MgZnO2 (Pmc2₁) containing 6.6×10²⁰ cm⁻³ Ce dopants on Zn sites (Ce occupancy of 3.12% of the Zn sites), neutral dopants arranged periodically in an ordered alloy, fixed undoped r2SCAN cell, without spin-orbit interaction by LAK on r2SCAN geometries (remark: not checked against measurements) -> average majority-spin Ce d-level energy in the conduction band above the valence-band edge 6.16 eV, bottom of the Ce d level in the majority-spin channel of the conduction band, relative to the valence band maximum 6.06 eV, top of the majority-spin Ce d level in the conduction band above the valence band edge 6.43 eV, occupation of the majority-spin Ce d level in the conduction band 0.0 %, fraction on Ce of the Ce d level in the majority-spin conduction band 47 %